{"formula": "aqueous-phase attack of the H2PO4⁻ ion that cleaves the Si–N bond of Si(OH)F2-NHSiH3 (a cluster representing silicon nitride)", "case": "3 further explicit waters, etchant at 1 mol/L, associative path", "xc": "ωB97M-V/C-PCM//B3LYP-D4", "remark": "this method missed its lab check", "product-complex free energy at 25 °C, referenced to the free reactants [kJ/mol]": -21.8}
{"formula": "restructured, hydroxylated tetragonal-phase SrTiO3(001) slab, SrO-terminated, with OH bridging pairs of Sr and lattice OH, 3.3 OH per square nanometre swapped for Br", "case": "reaction OH(surface) + HBr(g) → Br(surface) + H2O(g), 1.21 nm² cell", "xc": "r²SCAN+rVV10", "remark": "not checked against measurements", "mean reaction energy between zero coverage and this coverage [eV]": -1.07, "mean energy of reaction for raising the coverage from 1.7 per nm² to this value [eV]": -0.93}